{"compound": "Al2O3 on Al0.25Ga0.75N(0001)", "system": "Ga atom (bonded to 3 N at 1.97 to 2.01 Å; 1.9 Å from the defect's centre; 5.9 Å into the Al0.25Ga0.75N from the interface at the Ga face (0001) of Al0.25Ga0.75N) at an N vacancy (charge 0; spin moment 1 μB; 6.1 Å into the Al0.25Ga0.75N from the interface at the N face (000-1) of Al0.25Ga0.75N) in a stack", "method": "HSE06 ΔSCF", "remark": "atoms' shifts narrowly missed their lab check; one small model of the interface; the glass has partly ordered; the mean of any spin-split line", "change in the same atom's Ga 2p binding energy on introducing the defect [eV]": -0.45}
{"compound": "CH3O adlayer on Si-terminated Mo3Si(110)", "system": "1.35 nm² cell", "method": "rev-vdW-DF2", "remark": "the surface itself rearranges; at best metastable in rev-vdW-DF2", "work function at a coverage of 12.6 per nm² [eV]": 2.56, "mean atoms-in-molecules (Bader) net charge per adsorbate at 12.6 per square nanometre [e]": -0.80}
{"compound": "I atom loss from the rearranged gas-phase CoI3⁺ ion to give CoI2⁺", "method": "ωB97M-V//ωB97X-D3(BJ)", "remark": "not checked against measurements; includes a large, rough spin-orbit shift; a ground state's spin is unsure", "energy of dissociation at 0 K [eV]": 1.84}
{"compound": "adsorbed RuF2 on Al-terminated RuAl(100)", "method": "optB88-vdW//rev-vdW-DF2", "remark": "the same calculation in rev-vdW-DF2 missed its lab check", "E_f [reference phases: Ru(s), HF(g), H2(g)] [eV]": -1.73}
{"compound": "methylated amorphous SiO2 (a model of SiOCH), with 2.8 Si-CH3 and 1.4 OH per nm²", "system": "pentakis(dimethylamido)tantalum adsorbed on a full inhibitor layer of (dimethylamino)trimethylsilane (bound by SiMe3(NMe2) + H* → SiC3H9* + C2H7N; 0.7 per nm²), 1.45 nm² cell", "method": "transition-state theory on HSE06-D3(BJ)//r2SCAN+rVV10", "remark": "not checked against measurements; one patch of a glass that a learned potential made; the slab may have a lower form; with estimated vibrations", "log10 of the rate coefficient for molecular desorption in s⁻¹ at 150 °C": 10.2, "log10 of the rate coefficient for molecular desorption in s⁻¹ at 250 °C": 12.0}
{"compound": "the reaction N(CH3)2* → CH3NCH2* + H* on Al/Ni-terminated NiAl(110)", "method": "harmonic transition-state theory on rev-vdW-DF2", "remark": "this method missed its lab check on barriers", "log10 k_fwd (s⁻¹) at 200 °C": 5.2, "log10 k_fwd (s⁻¹) at 300 °C": 6.5, "log10 k_fwd (s⁻¹) at 400 °C": 7.4, "log10 of the backward rate constant in site⁻¹ s⁻¹ at 300 °C and unit coverages": 7.4}
{"compound": "pristine (0001) facet of α-phase Al2O3", "system": "surface O atom (bonded to 3 Al, and to Zn of the adsorbate; 0.2 Å below the adsorbate-free surface's top heavy atom) beside intact adsorbed ZnEt2, coverage 0.73 per nm²", "method": "PBEsol ΔSCF on r2SCAN+rVV10 geometries", "remark": "its lab check passed, but had no case like this; at best metastable, as a reacted form is lower", "O 1s BE (vs. E_vac of the adsorbate-free surface, one-point calibration to experiment) [eV]": 536.04, "binding energy offset of the oxygen 1s photoemission peak from the substrate's own peak [eV]": 0.58}
{"compound": "gaseous BH3(PH3)", "system": "name: trihydrido(phosphine)boron", "method": "ωB97M-V//ωB97X-D3(BJ)", "remark": "the ion is at best metastable", "P 3p weight in the excess-electron MO of the fragmented anion [%]": 68, "B 2p weight in the excess-electron MO of the fragmented anion [%]": 16, "H 1s weight in the excess-electron MO of the fragmented anion [%]": 12, "√⟨r²⟩ for the orbital holding the added electron in the fragmented anion [Å]": 2.1}
{"compound": "WO2Cl2 on clean Cu(111)", "system": "coverage 1.14 per nm², intact", "method": "rev-vdW-DF2", "remark": "at best metastable, as a reacted form is lower in r2SCAN+rVV10", "closest bonding distance of adsorbate O to surface Cu [Å]": 2.11}
{"compound": "gas-phase dissociative electron attachment e⁻ + GaMe2(OSiH3) → GaMe(OSiH3) + CH3⁻", "method": "PBE0-D3(BJ)//ωB97X-D3(BJ)", "remark": "not checked against measurements", "reaction threshold energy from thermochemistry at 0 K [eV]": 3.16}
{"compound": "a-InGaZnO4 cooled at a rate of 3 × 10¹² K/s", "system": "In atom (neighbours O at 2.04, 2.11, 2.18, 2.21 and 2.23 Å; nearest metal Zn at 3.03 Å; 4.99 Å from the defect) at an O vacancy (charge +1; the missing O was bonded to 3 In; nearest metals In at 2.1 Å, In at 2.2 Å, In at 2.3 Å, Zn at 2.9 Å and Ga at 3.4 Å)", "method": "HSE06 on r2SCAN geometries", "remark": "not checked against measurements; a learned potential made the glass; this method's Ga and In couplings were 30 to 70% too small in two measured radicals; the isotropic part lacks core polarization; this form is never the stable one in HSE06", "isotropic ¹¹⁵In HFCC [MHz]": 247, "¹¹⁵In HFCC (smallest-magnitude principal component) [MHz]": 240, "middle eigenvalue of the In-115 hyperfine matrix (ordered by magnitude) [MHz]": 241, "largest-magnitude principal value of the ¹¹⁵In hyperfine tensor [MHz]": 261}
{"compound": "Ca-substituted polar orthorhombic Hf0.5Zr0.5O2 with Ca on 3.12% of cation sites and 1.56% of the O sites vacant to compensate it", "system": "clamped to the polar phase's (111) plane at -3% biaxial strain, in its own lowest orientation, one quasi-random Zr16Hf15CaO63 cell", "method": "r2SCAN+rVV10", "remark": "not checked against measurements", "shortest axis of the pseudocubic unit cell [Å]": 5.010, "bpc (apc ≤ bpc ≤ cpc) [Å]": 5.030, "pseudocubic long-axis length [Å]": 5.185}
{"compound": "adsorbed CCCC on Si-terminated TaSi2(10-12)", "method": "optB88-vdW//rev-vdW-DF2", "remark": "the same calculation in rev-vdW-DF2 missed its lab check", "energy of formation from CH4(g) and H2(g) [eV]": 5.57}
{"compound": "gaseous SiHFCl⁻", "system": "singlet, anion of: chlorofluorosilyl radical", "method": "ωB97X-D3(BJ)", "zero-point energy correction [eV]": 0.296}
{"compound": "clean TiN(100)", "system": "surface Ti atom (bonded to 5 N, and to O of the adsorbate; 0.1 Å below the adsorbate-free surface's top heavy atom; one of 4 alike) beside intact adsorbed W(CO)6, coverage 0.86 per nm²", "method": "PBEsol ΔSCF on r2SCAN+rVV10 geometries", "remark": "its lab check passed, but had no case like this; its calibration, in a metal, may not carry over", "Fermi-referenced Ti 2p3/2 XPS binding energy calibrated to a single measured peak [eV]": 454.93}
{"compound": "Cu at the Σ5 (001) twist GB in fcc Rh", "system": "one solute atom per 0.72 nm²", "method": "r2SCAN meta-GGA", "remark": "not checked against measurements", "E(solute at its most stable site on either fracture surface) − E(solute on a substitutional site in bulk Rh) [eV]": -0.51}